Simulation summary

At the transition-state theory on rev-vdW-DF2//r2SCAN+rVV10 level, pinacolborane adsorbed on methylated amorphous SiO2 as a model for SiOCH, with 2.8 Si–CH3 nm⁻² and 1.4 OH nm⁻² (1.45 nm² cell) (remark: not checked against measurements; one patch of a glass that a learned potential made; the slab may have a lower form) shows a Arrhenius activation energy of molecular desorption (250 °C) of 0.60 eV, a log10 of the rate constant of molecular desorption in s⁻¹ (150 °C) of 10.2, a log10 of the rate constant of molecular desorption in s⁻¹ (250 °C) of 11.6, a log10 of the rate constant of molecular desorption in s⁻¹ (350 °C) of 12.5 and a log10 of the rate constant of molecular desorption in s⁻¹ (450 °C) of 13.1.